Calculations on Mg2CdHg3S6 (space group Cm, no. 8) with PET-OMAD-S (machine-learned potential) yield a bulk modulus of 58 GPa.
With vdW-DF-cx, we obtain for TaWMo (space group Amm2, no. 38) a density of states within about 0.2 eV of the Fermi level of 0.470 states/eV per atom.
Calculations on ordered K0.5Li1.5TlI1.5Br1.5 (space group Cm, no. 8) with PET-MAD-S 1.6 (machine-learned potential) yield a shear modulus (Hill average) of 7.88 GPa, a Young's modulus (Hill average) of 20.90 GPa, a highest zone-centre vibration of the computed cell of 231.3 cm⁻¹, an energy of mixing from TlLiIBr and KLiIBr in the R3m structure of 0.407 meV/atom, a Poisson's ratio (Hill average) of 0.325 and a longitudinal speed of sound in a polycrystal of 2.509 km/s.
With r²SCAN, we obtain for InAl2As2Sb (space group Imm2, no. 44) a lattice constant a of 4.207 Å, a lattice constant b of 4.234 Å and a lattice constant c of 17.95 Å.
With PET-OMAD-S (machine-learned potential), we obtain for Zr6C2PN (space group R3, no. 146) a volume of 15.9 Å³ per atom.
With GGA-PBE, we obtain for a (11-20)-oriented RbLaO2 surface (space group R-3m, no. 166) (7.5 Å film) an electron affinity of 1.14 eV.
With DFT-LDA, we obtain for a neutral S-on-Se antisite defect (site 1 of 2) in ordered HfS0.5SeTe0.5 (space group P3m1, no. 156) (24-atom cell, from the pure elements) (remark: doubtful: it includes the strain energy of another functional's geometry) a formation energy of -0.45 eV.
Calculations on a Ta dopant on a Ti site (site 1 of 2) in ordered Hf0.25Zr0.25Ti0.5S2 (space group Pm, no. 6) (1 in 4) with GGA-PBEsol yield a lattice constant a of 6.410 Å, a lattice constant b of 3.629 Å, a lattice constant c of 9.890 Å, a mean distance from the doped site to its 7 nearest neighbours of 2.513 Å and a change in volume per atom of 0.079 %.
With DFT-LDA, we obtain for a neutral Zr vacancy in rock-salt zirconium nitride (space group Fm-3m, no. 225) (32-atom cell, N-rich) (remark: doubtful: it includes the strain energy of another functional's geometry) a formation energy of -0.23 eV.
Calculations on a (110)-oriented NiCuZn2 surface (space group Pmmm, no. 47) (8.4 Å film) with LDA (VWN) (remark: doubtful) yield a density of states within about 0.2 eV of the Fermi level of 0.406 states/eV per atom.
With PET-MAD-S 1.6+D3(BJ) (machine-learned potential), we obtain for a freestanding sheet of Janus SnSSe (space group P3m1, no. 156) (4 layers) a cleavage energy of 0.32 J/m².
With r²SCAN, we obtain for cubic scandium nitride a shear modulus (Hill average) of 169.4 GPa, a Young's modulus (Hill average) of 402.2 GPa, an elastic constant C11 of 419.8 GPa, an elastic constant C12 of 111.3 GPa, an elastic constant C44 of 180.3 GPa and a Poisson's ratio (Hill average) of 0.187.